Computed values

With PBE+D3(BJ), we obtain for La$_{2}$BiO$_{2}$ (space group I4/mmm) a density of states within about 0.4 eV of the Fermi energy of 0.163 states/eV per atom.
With GGA-PBE, we obtain for TiHfCN (space group R3m) a density of states within about 0.4 eV of the Fermi energy of 0.288 states/eV per atom.
With GGA-PBE, we obtain for Fe substituting for Ni in NiSb3 (space group Im-3) (12.5% Fe) (remark: doubtful) a density of states within about 0.4 eV of the Fermi energy of 0.449 states/eV per atom.
Calculations on Na substituting for Hf (site 3 of 4) in Hf4ZrTi2IrSi8 (space group Pm) (12.5% Na) with r2SCAN+SOC yield a density of states within about 0.4 eV of the Fermi energy of 0.382 states/eV per atom.
With LAK, we obtain for a neutral Ti vacancy defect (next to 6 N) in Ti$_{2}$NbCN$_{2}$ (space group P3m1) (supercell size: 24 atoms) a density of states within about 0.4 eV of the Fermi energy of 0.323 states/eV per atom.
With r2SCAN+D3(BJ), we obtain for a Sb-on-Te substitution (next to 3 Pt) in HfPtSe$_{2}$Te$_{2}$ (space group P3m1) (site fraction 1/8) a density of states within about 0.4 eV of the Fermi energy of 0.250 states/eV per atom.
With GGA-PBEsol, we obtain for a Se-on-Te substitution (next to 1 La and 4 Lu) in a sheet of LuLaTe$_{6}$ (4.17% Se-doped, at an in-plane biaxial strain of +2.4%) a density of states within about 0.4 eV of the Fermi energy of 0.310 states/eV per atom.
Calculations on a neutral Pt-on-Cd antisite defect in YPtCd (space group I4mm) (supercell size: 27 atoms) with GGA-PBEsol yield a density of states within about 0.4 eV of the Fermi energy of 0.375 states/eV per atom.
Calculations on a P-on-C substitution (next to 6 Zr) in Zr$_{4}$Nb$_{2}$C$_{3}$N$_{3}$ (space group P-3m1) (with 16.7% phosphorus) with optB86b-vdW yield a density of states within about 0.4 eV of the Fermi energy of 0.321 states/eV per atom.
Calculations on LuScOs4 (space group P63mc) with GGA-PBEsol yield a density of states within about 0.4 eV of the Fermi energy of 0.900 states/eV per atom and a mixing enthalpy with respect to P63/mmc LuOs$_{2}$ and P63/mmc ScOs$_{2}$ of 2.071 meV atom⁻¹.
Calculations on Co substituting for Fe (site 2 of 3) in NiFe (space group C2) (16.7% Co) with optB86b-vdW yield a density of states within about 0.4 eV of the Fermi energy of 1.049 states/eV per atom, a spin polarization near E$_{F}$ of -44.60 %, a net spin magnetisation per cell of 18.05 μ_B and a largest single-site spin moment (m$_{max}$) of 2.580 μ_B.
With GGA-PBE, we obtain for ordered Zr$_{0.5}$Ti$_{0.5}$N (space group R-3m) a density of states within about 0.4 eV of the Fermi energy of 0.384 states/eV per atom.